First-principles data

Formula  Space group  System  Theory  Result  expt.
face-centered cubic Ir  -  [110] axis strained uniaxially by +1.6%  PBEsol  phonon-limited resistivity at 300 K 5 μΩ cm  unstrained Ir (ccp, Fm-3m): resistivity = 4.71 μΩ cm (273 K)
LuIn  P4/mmm, no. 123  -  HSE06  calculated band gap 0.0 eV  -